r2SCAN meta-GGA predicts that Ta2Au2Ge (space group P4/m) has an energy of formation of -0.17 eV per atom.
r2SCAN+rVV10 predicts that In3Ga2Sb5 (space group C2) has an energy of formation of -0.20 eV per atom.
r2SCAN meta-GGA predicts that Ti4CrMnAl2 (space group P-4m2) has an energy of formation of -0.32 eV per atom.
r2SCAN meta-GGA gives SrCuScF6 (space group P321) an energy of formation of -3.49 eV per atom.